crystal	space group	case	functional	remark	result
beta-MoGe2	-	-	LDA	-	electronic DOS in a window of about ±0.2 eV centered on the Fermi energy 0.252 states/eV per atom; average vF 3.863 10⁵ m/s
Ni4Nb	I4/m	-	r2SCAN+rVV10	-	electronic DOS in a window of about ±0.2 eV centered on the Fermi energy 1.140 states/eV per atom
ZnRuMn2C	P4/mmm	-	LDA	not the ground state	electronic DOS in a window of about ±0.2 eV centered on the Fermi energy 0.839 states/eV per atom; electron spin polarization in an energy window around EF -13.25 %; largest local magnetic moment (spin contribution) 1.594 μB; spin-orbit-induced magnetic anisotropy energy (positive for an easy axis) 0.118 meV atom⁻¹; magneto-crystalline anisotropy energy (MAE) per volume (positive values favour an easy axis) 1.708 MJ/m³; element-resolved orbital moment for the most magnetic element 0.087 μB
Pd2Si	P-62m	-0.75% uniaxial strain along [11-20]	LAK	-	electronic DOS in a window of about ±0.2 eV centered on the Fermi energy 0.204 states/eV per atom